We ran r2SCAN meta-GGA on Ce on Ga's site in Ga3AlP4 (P-43m) (an ordered alloy) and found that its Bader charge of the Ce atom in charge state +1 is 1.70 e and its Bader charge of the Ce atom in charge state 0 is 1.64 e.